PW91 run on Ba2ZrSnO6 [P4/mmm] finished: cell volume per atom = 15.0 A^3/atom
SevenNet-l3i5 (machine-learned potential) run on SnZrSr₂O₆ [P4/mmm] finished: K0 = 150 GPa
GGA-PBE run on SnGe [F-43m], at 4.5 GPa finished: cell volume per atom = 27.7 A^3/atom
HSE06 run on B₄P₂AsSb [Cm] finished: calculated band gap = 1.20 eV